Nb12AlGe2Te (Fm-3) by GGA-PBEsol -> magnetic moment per atom 0.0 μB/atom
BaB$_8$O$_6$ (C2/m, no. 12) by r²SCAN -> magnetic moment per atom 0.0 μB/atom
KCu$_{10}$Se$_2$ (P4/mmm, no. 123) by r²SCAN -> magnetic moment per atom 0.0 μB/atom
Heusler Ru$_2$FeSn by r²SCAN -> magnetic moment per atom 1.1 μB/atom [measured: saturation moment per atom = 0.825 μB (Heusler, 77 K, in a field of 7 kOe)]
scheelite hafnium germanate by r2SCAN+rVV10 -> magnetic moment per atom 0.0 μB/atom
Tl$_2$SeCl$_6$ (Fm$\bar{3}$m, no. 225) by r2SCAN+rVV10 -> magnetic moment per atom 0.0 μB/atom
perovskite rubidium calcium hydride by r²SCAN -> magnetic moment per atom 0.0 μB/atom
magnesium ditantalate (P$\bar{3}$1m, no. 162) by PBE0 -> magnetic moment per atom 0.0 μB/atom